Relaxed structures from a DFT study of interstitial Cu at the In core of the perfect 60° dislocation in InP (F-43m)

They can include metastable forms and reference structures, such as a clean host or a free molecule. Learned potentials proposed many of the starting structures, and made any amorphous part.

The defect in the dipole's cell (CuIn288P288, charge -3), relaxed in r2SCAN:
577
Lattice="19.6787 -20.5315 -0.9592 23.5939 20.5315 0.4259 0 0 16.707" pbc="T T T"
P 25.686 -0.473 -0.314
In 19.031 -2.965 -0.061
P 16.691 -3.874 0.043
P 23.859 -3.856 -0.045
P 31.554 -3.531 0.027
In 26.262 -2.988 -0.018
P 21.679 -7.26 0.13
P 29.076 -7.176 0.132
In 24.085 -6.41 0.097
P 21.539 -17.526 0.22
In 23.988 -16.653 0.21
P 24.142 -14.085 0.23
In 26.586 -13.247 0.232
P 26.636 -10.664 0.194
In 21.758 -9.818 0.206
In 29.074 -9.781 0.213
In 16.89 -6.413 0.212
In 31.507 -6.163 0.165
P 11.419 -0.628 0.238
In 16.806 -16.682 0.27
P 16.946 -14.124 0.343
In 19.336 -13.242 0.268
P 19.361 -10.685 0.267
In 34.298 -2.822 0.291
In 14.609 -9.845 0.405
P 14.536 -7.314 0.413
P 12.232 -10.704 0.545
In 12.052 -3.082 0.453
In 9.812 -6.615 0.646
P 42.205 -0.463 0.597
P 35.092 -0.366 0.614
In 37.534 0.418 0.572
P 7.399 -7.332 0.773
P 9.793 -4.125 0.802
P 38.017 2.957 0.771
In 5.354 -2.93 0.936
In 35.843 7.307 0.902
In 31.484 0.743 1.034
In 33.435 4.05 0.968
P 33.436 6.57 1.012
P 6.054 -0.447 1.146
In 1.361 0.469 1.117
In 31.004 10.679 1.118
In 8.579 0.393 1.165
P 9.221 2.906 1.199
P 31.062 3.267 1.177
In 28.657 7.346 1.213
P 28.606 9.877 1.23
In 11.8 3.625 1.286
P 11.776 6.267 1.263
P 26.305 6.415 1.331
In 14.189 7.236 1.329
P 14.203 9.844 1.261
In 16.636 10.718 1.325
In 23.879 10.695 1.323
P 16.704 13.295 1.301
In 26.336 14.152 1.308
In 26.467 3.861 1.386
P 19.111 6.403 1.397
In 21.52 7.26 1.389
P 21.478 9.822 1.354
P 23.943 13.254 1.353
In 19.154 14.12 1.369
P 19.431 16.675 1.441
P 26.545 16.703 1.399
In 21.873 17.556 1.445
P 14.916 -0.544 1.474
P 16.855 2.969 1.456
P 24.105 2.969 1.504
In 19.265 3.838 1.492
In 17.257 0.418 1.642
P 22.136 -0.452 1.746
P 29.317 -0.372 1.753
In 24.508 0.431 1.752
In 22.625 -2.98 2.017
P 20.245 -3.846 2.051
P 27.663 -3.785 2.062
In 15.483 -2.996 2.111
In 30.117 -2.82 2.06
P 25.358 -7.235 2.192
In 20.464 -6.397 2.211
In 27.785 -6.353 2.201
In 20.358 -16.657 2.308
In 22.938 -13.227 2.317
P 22.982 -10.661 2.293
P 30.274 -10.704 2.318
In 25.405 -9.806 2.274
P 18.088 -7.276 2.3
P 32.717 -7.13 2.289
P 17.946 -17.562 2.351
P 20.523 -14.097 2.35
In 15.783 -13.248 2.44
In 18.17 -9.825 2.359
In 35.194 -6.346 2.433
P 15.791 -10.703 2.48
In 13.345 -6.478 2.514
P 13.207 -3.957 2.521
P 35.38 -3.776 2.464
In 11.032 -9.91 2.649
In 37.9 -2.977 2.554
P 11 -7.4 2.717
P 38.614 -0.479 2.677
In 41.046 0.432 2.674
In 33.762 0.621 2.668
In 6.275 -6.442 2.881
In 8.769 -3.168 2.919
In 36.899 3.886 2.862
P 6.371 -3.906 3.004
P 34.528 3.085 3.009
P 36.996 6.428 2.967
In 32.24 7.36 3.117
P 2.483 -0.43 3.2
In 4.94 0.466 3.233
P 32.206 9.881 3.189
P 9.527 -0.727 3.283
P 5.494 2.999 3.257
In 7.999 3.809 3.282
In 29.917 4.041 3.264
P 8.109 6.394 3.286
P 29.847 6.566 3.301
In 10.572 7.211 3.335
In 27.438 10.724 3.333
In 13 10.786 3.328
In 13.557 0.271 3.439
P 13.142 2.853 3.397
P 15.451 6.386 3.434
In 25.117 7.275 3.423
P 17.852 9.833 3.422
P 25.06 9.829 3.407
In 20.275 10.682 3.443
P 27.472 13.264 3.385
In 22.77 14.119 3.45
P 27.633 3.019 3.505
In 15.556 3.801 3.512
P 22.73 6.404 3.485
In 17.873 7.259 3.473
P 20.353 13.245 3.454
P 23.02 16.674 3.527
In 25.436 17.591 3.503
P 20.514 2.982 3.602
In 22.903 3.848 3.579
P 18.528 -0.444 3.775
In 20.904 0.438 3.799
In 28.111 0.507 3.782
P 25.762 -0.445 3.863
P 23.918 -3.832 4.114
In 19.02 -2.964 4.112
In 26.341 -2.965 4.113
P 16.683 -3.877 4.218
P 31.565 -3.537 4.243
P 21.697 -7.248 4.303
P 29.082 -7.168 4.309
In 24.104 -6.391 4.266
P 21.528 -17.527 4.39
In 16.792 -16.685 4.443
In 23.981 -16.651 4.384
P 24.14 -14.083 4.404
In 19.334 -13.24 4.442
In 26.586 -13.242 4.409
P 19.368 -10.681 4.442
P 26.639 -10.657 4.37
In 21.767 -9.809 4.379
In 29.076 -9.774 4.393
In 16.887 -6.415 4.386
In 31.517 -6.179 4.358
P 11.421 -0.627 4.416
P 16.942 -14.126 4.517
In 14.606 -9.851 4.578
P 14.534 -7.319 4.588
In 12.053 -3.081 4.632
In 34.208 -2.848 4.56
P 12.231 -10.716 4.717
P 34.97 -0.363 4.717
In 37.442 0.433 4.734
In 9.812 -6.613 4.823
P 42.174 -0.464 4.754
P 37.994 2.958 4.938
P 7.4 -7.333 4.951
P 9.795 -4.124 4.979
In 5.358 -2.932 5.114
In 33.453 4.048 5.1
In 35.843 7.293 5.067
P 33.431 6.564 5.188
P 6.063 -0.449 5.323
In 8.586 0.395 5.342
In 1.341 0.468 5.283
P 31.083 3.227 5.344
In 31.006 10.679 5.294
P 9.224 2.909 5.374
P 11.776 6.272 5.437
In 28.657 7.353 5.401
P 14.2 9.851 5.435
P 28.607 9.881 5.415
In 11.802 3.628 5.461
P 26.305 6.425 5.517
In 14.189 7.239 5.503
P 21.478 9.823 5.534
In 16.638 10.706 5.506
In 23.879 10.693 5.502
P 16.71 13.286 5.498
P 23.943 13.25 5.532
In 19.159 14.114 5.545
In 26.337 14.148 5.488
P 16.856 2.969 5.633
In 26.46 3.875 5.589
P 19.11 6.406 5.574
In 21.519 7.261 5.57
P 19.393 16.674 5.608
P 26.551 16.698 5.578
In 21.852 17.552 5.615
P 14.916 -0.545 5.652
P 24.106 2.969 5.685
In 19.265 3.841 5.671
In 17.255 0.418 5.821
P 22.156 -0.445 5.916
P 29.315 -0.414 5.926
In 24.536 0.433 5.918
In 31.446 0.843 6.095
P 20.248 -3.842 6.212
P 27.665 -3.785 6.237
In 22.628 -2.977 6.162
In 15.484 -2.997 6.289
In 30.133 -2.882 6.298
P 25.36 -7.232 6.366
In 20.467 -6.393 6.381
In 27.788 -6.357 6.382
P 17.938 -17.562 6.522
In 20.353 -16.658 6.48
P 20.521 -14.096 6.524
In 22.937 -13.226 6.491
P 22.983 -10.659 6.469
P 30.273 -10.705 6.496
In 18.172 -9.821 6.532
In 25.406 -9.804 6.451
P 18.09 -7.273 6.473
P 32.716 -7.134 6.481
In 15.79 -13.24 6.617
In 35.193 -6.35 6.631
P 15.793 -10.697 6.654
In 13.345 -6.48 6.69
P 13.208 -3.959 6.699
P 35.37 -3.775 6.682
In 37.895 -2.976 6.746
In 11.034 -9.913 6.821
P 38.58 -0.467 6.821
In 41.028 0.433 6.834
P 11.001 -7.402 6.893
In 34.068 0.657 6.899
In 36.936 3.908 7.045
In 6.275 -6.445 7.059
In 8.77 -3.17 7.097
P 37.002 6.444 7.144
P 6.372 -3.909 7.183
P 34.55 3.152 7.181
In 32.248 7.362 7.295
P 2.482 -0.429 7.359
In 4.939 0.467 7.4
P 5.493 3 7.427
P 32.207 9.881 7.366
P 9.527 -0.729 7.461
In 7.998 3.809 7.456
In 29.946 4.029 7.47
P 8.108 6.394 7.46
P 29.86 6.548 7.479
In 10.572 7.21 7.511
In 27.44 10.718 7.519
In 13.001 10.781 7.509
In 13.554 0.269 7.615
P 13.14 2.851 7.572
P 15.449 6.385 7.608
In 25.115 7.277 7.609
P 17.849 9.834 7.605
P 25.06 9.83 7.588
In 20.272 10.685 7.62
P 20.348 13.249 7.636
P 27.473 13.26 7.566
In 22.767 14.119 7.626
P 27.655 3.009 7.685
In 15.554 3.8 7.687
P 22.73 6.401 7.664
In 17.87 7.259 7.652
P 23.013 16.675 7.692
In 25.43 17.593 7.671
P 20.515 2.98 7.779
In 22.904 3.845 7.761
P 18.534 -0.445 7.949
P 25.779 -0.447 8.037
In 20.911 0.435 7.969
In 28.131 0.5 8.011
P 23.87 -3.843 8.271
In 19.031 -2.964 8.285
In 26.275 -2.983 8.257
In 24.092 -6.4 8.437
P 16.692 -3.875 8.393
P 26.635 -10.663 8.547
P 21.686 -7.252 8.475
P 29.075 -7.179 8.491
P 31.542 -3.552 8.471
P 21.533 -17.525 8.558
In 16.812 -16.676 8.626
In 23.984 -16.652 8.556
P 24.14 -14.084 8.578
In 19.339 -13.237 8.619
In 26.585 -13.247 8.585
P 19.365 -10.68 8.616
In 21.762 -9.811 8.553
In 29.073 -9.786 8.576
In 16.889 -6.414 8.561
In 31.509 -6.192 8.559
P 11.42 -0.63 8.595
P 16.947 -14.118 8.695
In 14.605 -9.849 8.754
P 14.535 -7.318 8.764
In 12.053 -3.084 8.81
In 34.248 -2.892 8.842
P 12.228 -10.714 8.893
P 42.193 -0.462 8.899
P 35.079 -0.399 8.944
In 9.812 -6.619 9.001
In 37.548 0.439 8.951
P 7.399 -7.339 9.129
P 38.013 2.976 9.126
P 9.795 -4.128 9.157
In 35.839 7.296 9.246
In 5.354 -2.931 9.287
In 33.432 4.041 9.295
In 1.353 0.47 9.444
P 33.427 6.558 9.368
P 6.055 -0.447 9.496
In 8.579 0.392 9.517
P 9.22 2.905 9.548
P 31.108 3.102 9.531
In 31.005 10.672 9.474
In 11.799 3.623 9.636
P 11.775 6.265 9.611
In 28.668 7.322 9.591
P 14.202 9.841 9.61
P 28.612 9.856 9.594
P 19.108 6.403 9.749
P 26.308 6.412 9.694
In 14.188 7.232 9.679
In 21.515 7.261 9.745
P 21.475 9.823 9.708
In 16.633 10.717 9.688
In 23.875 10.696 9.68
P 16.698 13.296 9.697
P 23.942 13.254 9.707
In 19.147 14.126 9.724
In 26.333 14.156 9.661
P 26.544 16.705 9.749
P 14.915 -0.548 9.827
P 16.853 2.967 9.808
In 19.263 3.838 9.845
In 26.476 3.861 9.78
P 19.406 16.685 9.787
In 21.858 17.556 9.786
P 24.116 2.964 9.86
In 17.254 0.416 9.993
P 22.158 -0.448 10.088
P 29.373 -0.419 10.13
In 24.537 0.426 10.094
In 22.632 -2.979 10.349
P 20.251 -3.841 10.393
P 27.517 -3.833 10.375
In 29.936 -2.963 10.441
P 25.326 -7.257 10.54
In 15.486 -2.999 10.464
In 31.573 0.742 10.49
P 22.97 -10.669 10.644
In 25.39 -9.825 10.626
In 20.469 -6.391 10.559
In 27.751 -6.398 10.555
P 17.966 -17.555 10.698
In 20.373 -16.655 10.654
P 20.525 -14.095 10.7
In 22.937 -13.233 10.667
P 30.27 -10.724 10.674
In 18.178 -9.813 10.709
P 18.091 -7.267 10.65
P 32.721 -7.159 10.661
In 15.806 -13.22 10.795
P 15.798 -10.681 10.832
In 35.188 -6.285 10.834
In 13.345 -6.483 10.867
P 13.21 -3.961 10.875
In 37.87 -2.982 10.926
In 11.031 -9.92 11.001
P 35.367 -3.735 10.98
P 38.686 -0.486 11.008
In 41.095 0.435 10.999
P 11 -7.408 11.07
In 34.321 0.736 11.106
In 6.274 -6.443 11.234
In 36.971 3.955 11.231
In 8.768 -3.17 11.273
P 37.014 6.481 11.324
P 6.369 -3.906 11.357
P 34.577 3.236 11.381
P 2.473 -0.424 11.535
In 32.241 7.346 11.482
P 32.205 9.867 11.545
P 9.525 -0.729 11.637
In 4.932 0.465 11.577
P 5.489 2.996 11.603
In 7.995 3.801 11.631
P 8.104 6.383 11.636
P 13.138 2.851 11.749
In 29.987 3.948 11.678
P 29.869 6.485 11.656
In 10.57 7.198 11.686
In 27.434 10.727 11.682
In 13.001 10.769 11.684
P 27.47 13.267 11.737
In 13.554 0.268 11.791
P 15.447 6.384 11.787
P 22.727 6.4 11.836
In 17.87 7.257 11.827
In 25.113 7.273 11.782
P 17.85 9.83 11.778
P 25.058 9.829 11.761
In 20.271 10.687 11.795
P 20.352 13.25 11.805
In 22.767 14.125 11.8
In 25.43 17.596 11.848
P 27.665 2.98 11.866
In 15.553 3.799 11.864
In 22.903 3.843 11.933
P 23.015 16.681 11.867
P 20.513 2.978 11.952
P 18.529 -0.448 12.122
In 20.905 0.433 12.139
P 25.764 -0.462 12.214
In 28.126 0.457 12.199
P 23.87 -3.848 12.467
In 19.03 -2.967 12.465
In 26.279 -2.992 12.473
In 24.089 -6.405 12.621
P 16.691 -3.877 12.572
P 31.162 -3.782 12.561
P 21.53 -17.531 12.742
In 23.978 -16.665 12.736
P 26.596 -10.708 12.724
In 29.026 -9.852 12.748
In 21.768 -9.808 12.733
P 21.684 -7.251 12.656
P 28.988 -7.277 12.665
In 16.888 -6.416 12.74
In 31.409 -6.329 12.718
In 16.874 -16.629 12.804
P 24.124 -14.103 12.757
In 26.567 -13.28 12.762
In 19.361 -13.219 12.797
P 19.371 -10.667 12.795
In 32.702 -1.569 12.787
P 11.419 -0.63 12.77
P 16.972 -14.082 12.873
In 14.602 -9.853 12.934
P 14.533 -7.32 12.942
Cu 35.171 -2.647 12.937
In 12.053 -3.084 12.985
P 12.225 -10.72 13.074
P 42.197 -0.461 13.098
P 35.422 -0.406 13.055
In 37.746 0.56 13.128
In 9.812 -6.617 13.176
P 7.399 -7.336 13.303
P 9.794 -4.127 13.333
P 38.082 3.072 13.31
In 35.829 7.287 13.434
In 5.352 -2.929 13.464
In 33.394 4.017 13.518
In 1.353 0.466 13.631
P 33.418 6.541 13.554
In 31.004 10.675 13.648
P 6.051 -0.445 13.673
In 8.576 0.392 13.694
P 9.219 2.905 13.727
In 28.656 7.342 13.731
P 31.104 3.009 13.756
In 11.798 3.623 13.815
P 11.773 6.265 13.791
P 14.202 9.843 13.792
P 28.606 9.872 13.752
In 26.333 14.156 13.838
In 26.475 3.849 13.949
P 19.109 6.403 13.926
P 26.306 6.405 13.861
In 14.187 7.234 13.858
In 21.516 7.261 13.921
P 21.475 9.824 13.884
In 16.636 10.709 13.861
In 23.875 10.699 13.853
P 16.72 13.281 13.854
P 23.94 13.257 13.883
In 19.162 14.125 13.897
P 26.543 16.707 13.927
P 14.916 -0.546 14.004
P 16.854 2.968 13.985
P 24.109 2.964 14.031
In 19.264 3.838 14.021
P 19.423 16.679 13.957
In 21.862 17.558 13.964
In 17.257 0.416 14.171
P 22.137 -0.456 14.26
P 29.308 -0.443 14.326
In 24.51 0.424 14.26
In 22.628 -2.983 14.538
P 20.247 -3.845 14.575
P 27.507 -3.849 14.627
In 15.487 -2.997 14.642
In 29.922 -2.96 14.633
P 25.32 -7.266 14.726
In 20.466 -6.395 14.74
In 27.744 -6.409 14.74
In 20.375 -16.658 14.843
In 22.936 -13.236 14.849
P 22.967 -10.674 14.826
P 30.273 -10.719 14.85
In 25.387 -9.831 14.808
P 18.088 -7.27 14.83
P 32.725 -7.144 14.825
In 31.571 0.607 14.786
P 17.969 -17.558 14.886
P 20.524 -14.098 14.882
In 18.175 -9.817 14.889
In 35.199 -6.268 14.945
P 35.43 -3.716 14.903
In 15.801 -13.228 14.974
P 15.795 -10.688 15.011
In 13.347 -6.48 15.045
P 13.211 -3.958 15.052
In 37.915 -2.986 15.101
In 34.35 0.638 15.117
In 11.033 -9.913 15.178
P 11.001 -7.402 15.247
P 38.703 -0.492 15.217
In 41.104 0.432 15.212
In 6.274 -6.442 15.409
In 8.767 -3.169 15.449
In 36.946 3.937 15.419
P 6.368 -3.905 15.534
P 37.011 6.467 15.506
P 34.572 3.154 15.554
P 2.474 -0.424 15.723
In 32.233 7.36 15.655
P 32.206 9.881 15.72
P 9.524 -0.728 15.813
In 4.933 0.466 15.76
P 5.49 2.997 15.785
In 7.997 3.803 15.813
In 29.951 4.036 15.776
P 8.106 6.385 15.816
P 29.841 6.56 15.81
P 13.139 2.852 15.927
In 10.571 7.202 15.868
P 25.059 9.829 15.934
In 27.438 10.721 15.857
In 13.003 10.782 15.865
P 27.471 13.263 15.912
In 13.555 0.27 15.968
P 27.663 2.977 16.032
In 15.555 3.8 16.042
P 15.449 6.385 15.964
P 22.731 6.4 16.011
In 17.872 7.256 16.005
In 25.118 7.274 15.95
P 17.853 9.829 15.956
In 20.273 10.686 15.973
P 20.353 13.249 15.986
In 22.768 14.125 15.98
P 23.016 16.681 16.049
In 25.431 17.596 16.029
P 20.512 2.978 16.129
In 22.901 3.842 16.106
P 18.531 -0.446 16.303
In 20.908 0.433 16.322
In 28.04 0.428 16.348
